Calculated properties

Task: estimate the DFT-r2SCAN result for LiMgHfB₆ (P-6m2).
Answer: net moment 0.00 μB/atom

Task: estimate the DFT-r2SCAN result for GaAl₃N₄ (R3m).
Answer: net moment 0.00 μB/atom

Q: What does rev-vdW-DF2 give for ZrMoTe₂S₂ (P-3m1)?
A: The net moment is 0.00 μB/atom.

Q: What does r2SCAN+rVV10 give for 2H-WSeS (P6₃mc)?
A: The net moment is 0.00 μB/atom.

Task: estimate the r2SCAN+rVV10 result for Pt₅AgP (P4/mmm).
Answer: net moment 0.00 μB/atom

Q: What does DFT-r2SCAN give for Ca₇LuPd₈ (Pm-3m)?
A: The net moment is 0.00 μB/atom.

Task: estimate the BEEF-vdW result for NdAg₃As (P4/nmm) (remark: 4f moments left out).
Answer: net moment 0.00 μB/atom

Task: estimate the DFT-r2SCAN result for TaNb₂Sn (P-4m2).
Answer: net moment 0.00 μB/atom

Task: estimate the DFT-r2SCAN result for TiRu₄Si₃ (I4₁/amd).
Answer: net moment 0.00 μB/atom

Q: What does r2SCAN+U give for KTl3Cu4O4 (Cm)?
A: The net moment is 0.00 μB/atom.

Q: What does DFT-r2SCAN give for Zr₃B₄P (P-6m2)?
A: The net moment is 0.00 μB/atom.

Task: estimate the r2SCAN+rVV10 result for In3SbSe2 (Amm2).
Answer: net moment 0.00 μB/atom

Task: estimate the r2SCAN+D4 result for RhTe (R-3m).
Answer: net moment 0.00 μB/atom

Q: What does DFT-r2SCAN give for Ta₅AlGe₂ (I4/mcm)?
A: The net moment is 0.00 μB/atom.

Q: What does DFT-r2SCAN give for AlSiAs (P3m1)?
A: The net moment is 0.00 μB/atom.

Q: What does DFT-r2SCAN give for AgCr(SeO₃)₂ (R-3)?
A: The net moment is 0.00 μB/atom.

Q: What does DFT-r2SCAN give for TaW₄SiB₂ (I4/mcm)?
A: The net moment is 0.00 μB/atom.

Q: What does r2SCANh give for orthorhombic MgSiN₂?
A: The net moment is 0.00 μB/atom.

Task: estimate the DFT-r2SCAN result for Sc₂BO (Cmcm).
Answer: net moment 0.00 μB/atom

Task: estimate the DFT-r2SCAN result for Nb₄CoNi (P4/mcc).
Answer: net moment 0.00 μB/atom

Task: estimate the r2SCAN+rVV10 result for Li₄CuHgGe₂ (P-4m2).
Answer: net moment 0.00 μB/atom

Q: What does r2SCAN+rVV10 give for K₂TeS₂ (Cmc2₁)?
A: The net moment is 0.00 μB/atom.

Q: What does DFT-r2SCAN give for KCaCrO₄F (P2₁/c)?
A: The net moment is 0.00 μB/atom.

Q: What does DFT-r2SCAN give for BaCu₂S₄ (P4₂/mnm)?
A: The net moment is 0.00 μB/atom.

Task: estimate the DFT-r2SCAN result for δ-MoN (P6₃mc).
Answer: net moment 0.00 μB/atom

Q: What does r2SCAN+rVV10 give for Na₂Sn₂O₃ (I2₁3)?
A: The net moment is 0.00 μB/atom.

Task: estimate the DFT-r2SCAN result for KHf₂Ni₂BiSb₂ (P3m1).
Answer: net moment 0.00 μB/atom

Q: What does r2SCAN+D4 give for NbMo₇AsSe (P4mm)?
A: The net moment is 0.00 μB/atom.

Task: estimate the DFT-r2SCAN result for Zr₁₀Al₉C₁₆ (P6₃/mmc).
Answer: net moment 0.00 μB/atom

Q: What does r2SCAN+rVV10 give for CsIn₂SbAs (R-3m)?
A: The net moment is 0.00 μB/atom.

Q: What does DFT-r2SCAN give for LiRhTiO₄ (Imma)?
A: The net moment is 0.00 μB/atom.

Task: estimate the vdW-DF3-opt2 result for Cs₂Cl (P-3m1).
Answer: net moment 0.00 μB/atom